First-principles data

According to r2SCAN+rVV10, the etch step (*Ge)2GeBr2 + HBr(g) → (*Ge)GeBr3 + *GeH (HBr breaking the Ge-Ge back bond; once the site has reacted with 1 HBr) on Br-terminated Ge(100)-(2×1) (one Br per dimer atom) (simulation cell of 1.28 nm²) (remark: includes the strain of a crowded layer) has a length of the newly formed Ge–Br bond in the product of 2.32 Å and a length of the newly formed Ge–H bond in the product of 1.53 Å.